Simulation summary

| Formula | Symmetry | Case | Theory | Remark | Result |
|---|---|---|---|---|---|
| SrMgZn2Ga2 | P-3m1 | - | r2SCAN meta-GGA | - | density of states within about 0.2 eV of the Fermi level 0.342 states/eV per atom; Drude plasma energy (mean over directions) 4.938 eV; Drude plasma energy (in the basal plane) 5.095 eV; Drude plasma energy (along c) 4.607 eV; resistivity times mean free path, ρλ (mean over directions) 16.47 10⁻¹⁶ Ω m²; resistivity times mean free path, ρλ (in the basal plane) 15.46 10⁻¹⁶ Ω m² |
| kotulskite (PdTe) | P63/mmc | +2.4% biaxial strain in the (10-10) plane | r2SCAN meta-GGA | - | density of states within about 0.2 eV of the Fermi level 0.511 states/eV per atom; mean Fermi velocity 5.634 10⁵ m/s; Drude plasma energy (mean over directions) 5.566 eV; resistivity times mean free path, ρλ (mean over directions) 11.80 10⁻¹⁶ Ω m²; energy relative to the unstrained cell 7.100 meV/atom; mean in-plane stress, positive in tension 2.158 GPa |
| BaMnP | P4/nmm | - | DFT (PBEsol) | - | density of states within about 0.2 eV of the Fermi level 0.669 states/eV per atom; spin polarisation near the Fermi level -24.65 %; shear modulus (Hill average) 16.60 GPa; Young's modulus (Hill average) 43.16 GPa; elastic constant C11 102.8 GPa; elastic constant C12 39.49 GPa |
| Nb3Pd | Cmmm | - | DFT-LDA | doubtful | density of states within about 0.2 eV of the Fermi level 0.816 states/eV per atom |
| V2Pd | Fmmm | - | optB88-vdW | - | density of states within about 0.2 eV of the Fermi level 1.052 states/eV per atom; mean Fermi velocity 3.115 10⁵ m/s; Drude plasma energy (mean over directions) 5.027 eV; resistivity times mean free path, ρλ (mean over directions) 7.528 10⁻¹⁶ Ω m² |
| La3ScO | Pm-3m | - | HSE06 hybrid DFT | - | density of states within about 0.2 eV of the Fermi level 0.664 states/eV per atom |
| Ti2SiC | P4/mmm | -1% uniaxial strain along [100] | r2SCAN meta-GGA | - | density of states within about 0.2 eV of the Fermi level 0.161 states/eV per atom; mean Fermi velocity 4.011 10⁵ m/s; energy relative to the unstrained cell 1.036 meV/atom; uniaxial stress, positive in tension -2.436 GPa |
| 1T-niobium diselenide | - | pressure: 4 GPa | rVV10 | - | density of states within about 0.2 eV of the Fermi level 0.582 states/eV per atom; mean Fermi velocity 4.828 10⁵ m/s |